First-principles data

We ran rev-vdW-DF2 on the reaction Ni(tmeda)Cl2(g) + HCOOH(g) → Ni(s) + tmeda(g) + CO2(g) + 2 HCl(g) (tmeda: tetramethylethylenediamine) (remark: this method missed its lab check, putting depositions too far uphill) and found that its electronic reaction energy is 0.66 eV, its reaction free energy with each gas at 1 bar (200 °C) is -1.04 eV, its reaction free energy with each gas at 1 bar (300 °C) is -1.34 eV and its reaction free energy with each gas at 1 bar (400 °C) is -1.63 eV.

We ran rev-vdW-DF2 on the reaction Co(EtCp)2(g) + 28/3 O3(g) → Co(s) + 14 CO2(g) + 9 H2(g) (remark: this method missed its lab check, putting depositions too far uphill) and found that its electronic reaction energy is -66.93 eV, its reaction free energy with each gas at 1 bar (200 °C) is -75.62 eV, its reaction free energy with each gas at 1 bar (300 °C) is -77.19 eV and its reaction free energy with each gas at 1 bar (400 °C) is -78.76 eV.

When the reaction 5 Ti(C6H6)2(g) + 3 SiH3CH3(g) → Ti5Si3(s) + 10 C6H6(g) + 3/2 C2H4(g) + 6 H2(g) is calculated with rev-vdW-DF2 (remark: this method missed its lab check, putting depositions too far uphill), the electronic reaction energy is -3.43 eV, the reaction free energy with each gas at 1 bar (200 °C) is -9.33 eV, the reaction free energy with each gas at 1 bar (300 °C) is -10.47 eV and the reaction free energy with each gas at 1 bar (400 °C) is -11.62 eV.

When the reaction MoOCl4(g) + 7/3 SiH3CH3(g) → MoSi2(s) + 1/3 SiCl3CH3(g) + CO(g) + 3 H2(g) + CH4(g) + 3 HCl(g) is calculated with optB88-vdW//rev-vdW-DF2 (remark: this method missed its lab check, putting depositions too far uphill), the electronic reaction energy is 1.03 eV, the reaction free energy with each gas at 1 bar (200 °C) is -2.07 eV, the reaction free energy with each gas at 1 bar (300 °C) is -2.64 eV and the reaction free energy with each gas at 1 bar (400 °C) is -3.22 eV.

When the reaction Pt(CH3)2(CO)2(g) + chd(g) → Pt(s) + C6H6(g) + 2 CO(g) + 2 CH4(g) (chd: 1,3-cyclohexadiene) is calculated with RPBE//rev-vdW-DF2 (remark: this method missed its lab check, putting depositions too far uphill), the electronic reaction energy is -0.96 eV, the reaction free energy with each gas at 1 bar (200 °C) is -2.84 eV, the reaction free energy with each gas at 1 bar (300 °C) is -3.20 eV and the reaction free energy with each gas at 1 bar (400 °C) is -3.54 eV.

We ran rev-vdW-DF2 on the reaction Co(Me-amd)2(g) + 2 SiH3N(CH3)2(g) → CoSi2(s) + 2 CH3CHNCH3(g) + 2 CH3NCH2(g) + 2 HCN(g) + 5 H2(g) (Me-amd: N,N'-dimethylacetamidinate) (remark: this method missed its lab check, putting depositions too far uphill) and found that its electronic reaction energy is 3.87 eV, its reaction free energy with each gas at 1 bar (200 °C) is -2.04 eV, its reaction free energy with each gas at 1 bar (300 °C) is -3.07 eV and its reaction free energy with each gas at 1 bar (400 °C) is -4.11 eV.

When the reaction Ir(MeCp)(cod)(g) + 9/2 CH3CH(CH3)OH(g) → Ir(s) + 9/2 CH3C(CH2)OH(g) + 7 C2H4(g) (cod: 1,5-cyclooctadiene) is calculated with optB88-vdW//rev-vdW-DF2 (remark: this method missed its lab check, putting depositions too far uphill), the electronic reaction energy is 6.79 eV, the reaction free energy with each gas at 1 bar (200 °C) is 1.02 eV, the reaction free energy with each gas at 1 bar (300 °C) is -0.05 eV and the reaction free energy with each gas at 1 bar (400 °C) is -1.12 eV.

When the reaction Sc(N(CH3)2)3(g) + SiH4(g) → ScSi(s) + 3 CH3NCH2(g) + 7/2 H2(g) is calculated with rev-vdW-DF2 (remark: this method missed its lab check, putting depositions too far uphill), the electronic reaction energy is 2.61 eV, the reaction free energy with each gas at 1 bar (200 °C) is -0.69 eV, the reaction free energy with each gas at 1 bar (300 °C) is -1.27 eV and the reaction free energy with each gas at 1 bar (400 °C) is -1.86 eV.

When the reaction Ru(chd)(CO)3(g) + 3 H2O(g) → Ru(s) + C6H6(g) + 3 CO2(g) + 4 H2(g) (chd: 1,3-cyclohexadiene) is calculated with rev-vdW-DF2 (remark: this method missed its lab check, putting depositions too far uphill), the electronic reaction energy is 0.30 eV, the reaction free energy with each gas at 1 bar (200 °C) is -2.51 eV, the reaction free energy with each gas at 1 bar (300 °C) is -2.94 eV and the reaction free energy with each gas at 1 bar (400 °C) is -3.38 eV.